## BN(CH3)2 on Mo(110)
r2SCAN+rVV10//rev-vdW-DF2 results
remark: the same calculation in rev-vdW-DF2 missed its lab check
formation energy (against BH3(g), NH3(g), CH4(g) and H2(g)): -0.80 eV

## CH3CHC on Ru(0001)
r2SCAN+rVV10//rev-vdW-DF2 results
remark: the same calculation in rev-vdW-DF2 missed its lab check
formation energy (against CH4(g) and H2(g)): 1.93 eV

## O at an interstitial site in a-InGaZnO4, at a site where it rests at charge 0 as a peroxide ion, with O bonded to Ga at 2.00 Å, Zn at 2.28 Å, and O bonded to Ga at 1.93 Å, Zn at 2.14 Å, In at 2.43 Å, Fermi level at the conduction band minimum, against ½O2
DD-PBE0 results
remark: a learned potential made the glass; not checked against measurements, and a related check on crystals missed; a single hole may be bound too weakly; one site in one model; a lower form of another sort isn't counted
formation energy (charge -1): 0.23 eV

## CHCHCHCHCCHC on Rh(111)
optB88-vdW//rev-vdW-DF2 results
remark: the same calculation in rev-vdW-DF2 missed its lab check
formation energy (against CH4(g) and H2(g)): 6.56 eV